First-principles data

At the rVV10 level, Sb_S (site 5 of 5) in Mo2W2S5Se3 (Cm) (10% Sb-doped) (remark: doubtful: the moment doesn't fit the electron count, so bands are partly filled on this k-mesh) shows a net spin magnetic moment per cell of 0.806 μ_B and a maximum local spin moment of 0.124 μ_B.
According to PBEsol, the (010) Al6Fe5Mn surface (Cmmm) (12.1 Å thick) has an average nearest-neighbor distance of 2.452 Å, a slab thickness between the outermost nuclei of 10.70 Å and a minimum distance between any two atoms of 2.401 Å.
At the r2SCAN+rVV10 level, NiCoMo2Si2 (R3m) shows an electronic density of states near the Fermi level (within about 0.2 eV) of 0.928 states/eV per atom.
At the r2SCAN+D3(BJ) level, PdTi2N (R-3m) shows an electronic density of states near the Fermi level (within about 0.2 eV) of 0.542 states/eV per atom and an average v_F of 3.439 10⁵ m/s.
At the TASK level, Au_Zn in ZnCd3S3Te (P3m1) (1 out of 4) (remark: doubtful: the moment doesn't fit the electron count, so bands are partly filled on this k-mesh) shows a theoretical max. energy gap near E_F of 1.674 eV and a theoretical energy gap between occupied and unoccupied states of 0.000 eV.
At the LDA level, Sc3Rh2Cu (P2/m) shows a theoretical band gap E_g of 0.00 eV.
According to PBEsol, In3Cd2ZnP3Se3 (Cm) has an avg. distance from Cd to its 4 NNs of 2.616 Å and an avg. distance from Zn to its 4 NNs of 2.442 Å.
According to TPSS, neutral V_Au in Sn3In5Au4 (Fmm2) (periodic cell with 24 atoms) (remark: doubtful) has an electronic density of states near the Fermi level (within about 0.4 eV) of 0.367 states/eV per atom.
At the HSE06 level, CdZn2Te3 (Cmc21) shows a theoretical band gap E_g of 1.93 eV.
At the r2SCAN+D3(BJ)-ATM level, neutral V_As (site 4 of 4) in Al3As2Sb (Pm) (pure-element reservoirs, 48-atom supercell) (remark: doubtful: it includes the strain energy of another functional's geometry) shows a defect formation energy of 4.54 eV.
At the GAM level, Zr_Y in YHOS (P21/m) (1 out of 8) (remark: doubtful: it includes the strain energy of another functional's geometry) shows a substitution energy of 2.53 eV.
According to PET-MAD-S 1.6 (machine-learned potential), the (001) surface of Zr8Cu (I4/mmm) (8.4 Å film) has a surface energy per unit area of 1.62 J/m2.
According to r2SCAN, Ga_Pt in thallous chloroplatinate (Fm-3m) (1 out of 4) has a unit cell dimension a of 9.793 Å, a mean distance between the dopant and its 6 nearest neighbours of 2.371 Å and a per-atom volume change ΔV/V_0 of -1.564 %.
According to r2SCAN, a (100) thin film of Ru2TaGe (thickness ≈ 8 Å, indices referred to the ordered cell, Fe substituted for the outermost Ru) has a net magnetic moment μ of 0.51 Bohr magnetons per atom.
At the HSE06 level, Cd2OSe (Pnma) shows a theoretical max. energy gap near E_F of 0.482 eV and a theoretical energy gap between occupied and unoccupied states of 0.482 eV.
According to PET-OMat-S (machine-learned potential), As_Si (next to 3 Ge and 1 Si) in Ge3Si (C2) (1 out of 6) has a substitution energy of -0.14 eV.
At the PET-MAD-S 1.6 (machine-learned potential) level, the (010) surface of BaCF (C2/m) (6.5 Å film) shows a surface energy per unit area of 0.59 J/m2.
According to r2SCAN, a 2D form of SnZr4Se10 has an electron affinity of 5.41 eV.
At the HSE06 level, the (010) Sc3PTe surface (P21/m) (3.9 Å thick) (remark: doubtful: it includes the strain energy of another functional's geometry) shows a surface energy per unit area of 1.07 J/m2.
At the LDA level, a sheet of Mo3S5Te (remark: doubtful) shows an ionization potential (IP) of 5.29 eV.
At the DD-r2SCANH level, Br_O in hexagonal perovskite barium nickel trioxide (2.78% Br-doped) shows a theoretical max. energy gap near E_F of 1.324 eV, a net spin magnetic moment per cell of 1 μ_B and a maximum local spin moment of 0.630 μ_B.
According to r2SCAN+SOC, Bi2SnHg (Fm-3m) has an electronic density of states near the Fermi level (within about 0.4 eV) of 0.627 states/eV per atom.
At the GFN1-xTB (tight binding) level, P_Se (site 1 of 3) in W3TaS2Se6 (P-6m2) (1 out of 18) shows an electronic density of states near the Fermi level (within about 0.4 eV) of 0.267 states/eV per atom.
According to WC, the (010) Al2Ga2NP3 surface (Cm) (3.7 Å thick) has an electron affinity of 3.58 eV.